Computed values

crystal & symmetry & case & theory & result \\
\hline
hcp Hf & - & (0001) surface plane, 15.0 Å slab & DFT-r2SCAN & ⟨d_NN⟩ 3.018 angstrom; vertical distance between the film's topmost and bottommost nuclei 12.37 angstrom; minimum interatomic distance 2.993 angstrom \\
monoclinic Ta3RhCo8 & P2/m, monoclinic & vanadium incorporated on the Ta sublattice (next to 12 Co), 1 out of 6 & optPBE-vdW & density of states within about 0.4 eV of the Fermi energy 1.010 states/eV per atom \\
monoclinic TiMnS4 & P2/m, monoclinic & two-dimensional structure, layer count 1 & r2SCAN+rVV10 & magnetization M 0.50 μB per atom \\
trigonal InGaSTe & P-3m1, trigonal & two-dimensional structure, 3L & HSE06+D3 & ⟨d_NN⟩ 2.571 angstrom; thickness d from the bottommost to the topmost atom 22.04 angstrom; mean interlayer d-spacing 8.472 angstrom \\
CdZn4SSe4 & I-4m2 & - & PET-MAD-S 1.6 (machine-learned potential) & heat of formation -0.86 eV atom⁻¹ \\
orthorhombic Hf3Co3Ga & Cmcm, orthorhombic & Si incorporated on the Ga sublattice, 1 out of 6 & DFT-r2SCAN & density of states within about 0.4 eV of the Fermi energy 0.771 states/eV per atom \\
orthorhombic V2W3Sn & Cmmm, orthorhombic & - & DFT-PBEsol & volume per atom 15.4 A^3/atom \\
rhombohedral HfS2 & R-3m, rhombohedral & two-dimensional structure, 3L & r2SCAN+rVV10 & ionization energy 6.69 eV \\